Calculations on Cr5BaSe8 (C2/m, monoclinic) with r²SCAN yield an elastic modulus c46 of 6.7 GPa.
With r²SCAN, we obtain for Co3Sc2Si5 (C2/c, monoclinic) an elastic modulus c44 of 93.3 GPa, an elastic modulus c55 of 88.1 GPa, an elastic modulus c66 of 105 GPa, an elastic modulus c15 of 6.7 GPa, an elastic modulus c25 of 5.3 GPa and an elastic modulus c35 of -3.9 GPa.
With r²SCAN, we obtain for Al16Fe3Zr4 (P4/mmm, tetragonal) an elastic modulus c11 of 206 GPa, an elastic modulus c12 of 70.9 GPa, an elastic modulus c13 of 49.5 GPa, an elastic modulus c33 of 226 GPa, an elastic modulus c44 of 65.2 GPa and an elastic modulus c66 of 94.3 GPa.
Calculations on LuAlB4 (Cmmm) with r²SCAN yield an elastic modulus c44 of 110 GPa, an elastic modulus c55 of 97.3 GPa and an elastic modulus c66 of 229 GPa.
With r2SCAN+rVV10, we obtain for C6H8Cu2Mo3N6O10 (P-1) an elastic modulus c44 of 8.9 GPa, an elastic modulus c55 of 15.2 GPa, an elastic modulus c66 of 18.1 GPa, an elastic modulus c14 of 0.5 GPa, an elastic modulus c15 of -6.6 GPa and an elastic modulus c16 of -0.3 GPa.
With r²SCAN, we obtain for TbO(OH) (P21/m) an elastic modulus c46 of 11.1 GPa.
Calculations on Y6SbSe5 (C2/m, monoclinic) with r2SCAN+rVV10 yield an elastic modulus c11 of 132 GPa, an elastic modulus c12 of 46.4 GPa, an elastic modulus c13 of 66.3 GPa, an elastic modulus c22 of 133 GPa, an elastic modulus c23 of 67.0 GPa and an elastic modulus c33 of 112 GPa.
Calculations on AlGa2Ni3 (P4/mmm, tetragonal) with r²SCAN yield an elastic modulus c11 of 210 GPa, an elastic modulus c12 of 163 GPa, an elastic modulus c13 of 160 GPa, an elastic modulus c33 of 214 GPa, an elastic modulus c44 of 110 GPa and an elastic modulus c66 of 113 GPa.
Calculations on M-erbium tantalate with r²SCAN yield an elastic modulus c46 of -6.5 GPa.
With r2SCAN+rVV10, we obtain for CsOH·3H2O (P2_1/c, monoclinic) an elastic modulus c46 of 1.3 GPa.
With r²SCAN, we obtain for Sr2Al2SiO7 (P21) an elastic modulus c11 of 162 GPa, an elastic modulus c12 of 61.7 GPa, an elastic modulus c13 of 60.7 GPa, an elastic modulus c22 of 200 GPa, an elastic modulus c23 of 77.0 GPa and an elastic modulus c33 of 198 GPa.
Calculations on CuBa2O2I (P2_1/m, monoclinic) with r2SCAN+rVV10 yield an elastic modulus c44 of 7.8 GPa, an elastic modulus c55 of 11.3 GPa, an elastic modulus c66 of 18.8 GPa, an elastic modulus c15 of 3.0 GPa, an elastic modulus c25 of 4.8 GPa and an elastic modulus c35 of 1.4 GPa.